## YHf$_{2}$N$_{3}$ (space group P-3m1)
DFT (PBEsol) results
E$_{form}$: -1.91 eV atom⁻¹

## ThOs$_{4}$Sb$_{12}$ (space group Im-3)
HSE06 hybrid DFT results
calculated direct band gap: 1.13 eV
calculated band gap with SOC: 0.67 eV

## Sn$_{2}$Nb$_{2}$O$_{7}$ (space group C2/c)
HSE06 hybrid DFT results
calculated direct band gap: 3.22 eV
ρ$_{calc}$: 5.27 g/cm³

## ordered Ba$_{0.25}$Sr$_{1.75}$InO$_{3}$Cl (space group Cm)
r²SCAN+rVV10 results
ρ$_{calc}$: 5.25 g/cm³
energy relative to the most stable decomposition products: 22 meV/atom
E$_{coh}$ per atom: 5.00 eV atom⁻¹